Compound & Case & Theory & Remark & Result \\
\hline
an isolated pair of neutral Ge and Ag atoms & lowest electronic state found, head-on collision, by centre-of-mass energy & scalar-relativistic CCSD(T) & not checked against measurements & distance of closest approach (at 1 eV) 1.871 Å; distance of closest approach (at 3 eV) 1.766 Å; distance of closest approach (at 10 eV) 1.579 Å; distance of closest approach (at 30 eV) 1.362 Å; distance of closest approach (at 100 eV) 1.110 Å; distance of closest approach (at 300 eV) 0.878 Å \\
Ti–W pair (neutral atoms, isolated) & head-on approach along the lowest potential curve found, at the stated c.m. energy & scalar-relativistic CCSD(T) & not checked against measurements & distance of closest approach (at 300 eV) 0.836 Å; distance of closest approach (at 1000 eV) 0.621 Å; distance of closest approach (at 3000 eV) 0.4449 Å \\
an isolated pair of neutral F and I atoms & lowest electronic state found, head-on collision, by centre-of-mass energy & scalar-relativistic ωB97M-V & not checked against measurements & distance of closest approach (at 1 eV) 1.515 Å; distance of closest approach (at 3 eV) 1.456 Å; distance of closest approach (at 10 eV) 1.331 Å; distance of closest approach (at 30 eV) 1.165 Å; distance of closest approach (at 100 eV) 0.946 Å; distance of closest approach (at 300 eV) 0.717 Å \\
Rb–Y pair (neutral atoms, isolated) & head-on approach along the lowest potential curve found, at the stated c.m. energy & scalar-relativistic CCSD(T) & not checked against measurements & distance of closest approach (at 1000 eV) 0.636 Å \\
Mg–Hg pair (neutral atoms, isolated) & head-on approach along the lowest potential curve found, at the stated c.m. energy & scalar-relativistic MP2 & not checked against measurements & distance of closest approach (at 1 eV) 2.313 Å; distance of closest approach (at 3 eV) 2.006 Å; distance of closest approach (at 10 eV) 1.658 Å; distance of closest approach (at 30 eV) 1.355 Å; distance of closest approach (at 100 eV) 1.057 Å; distance of closest approach (at 300 eV) 0.801 Å \\
Cl–Os pair (neutral atoms, isolated) & head-on approach along the lowest potential curve found, at the stated c.m. energy & scalar-relativistic r2SCAN & not checked against measurements; lacks spin-orbit coupling, which matters here & distance of closest approach (at 1 eV) 1.677 Å; distance of closest approach (at 3 eV) 1.621 Å; distance of closest approach (at 10 eV) 1.489 Å; distance of closest approach (at 30 eV) 1.300 Å; distance of closest approach (at 100 eV) 1.055 Å \\
Sc–Lu pair (neutral atoms, isolated) & head-on approach along the lowest potential curve found, at the stated c.m. energy & scalar-relativistic Hartree-Fock & not checked against measurements & distance of closest approach (at 1 eV) 2.361 Å; distance of closest approach (at 3 eV) 2.106 Å; distance of closest approach (at 10 eV) 1.712 Å; distance of closest approach (at 30 eV) 1.398 Å; distance of closest approach (at 100 eV) 1.082 Å; distance of closest approach (at 300 eV) 0.838 Å \\
K–Ge pair (neutral atoms, isolated) & head-on approach along the lowest potential curve found, at the stated c.m. energy & scalar-relativistic PBE0 & not checked against measurements & distance of closest approach (at 1000 eV) 0.523 Å; distance of closest approach (at 3000 eV) 0.3512 Å \\